DFT results

We ran RPBE on In(Ge)-N(Ge) in diamond-cubic Ge [Fd-3m] (C3v-symmetric defect of charge 0, computed at the measured unit-cell dimensions) and found that its average distance between the defect N and its 3 neighbouring Ge atoms in a supercell of 64 lattice sites sampled at a single k-point is 2.071 angstrom.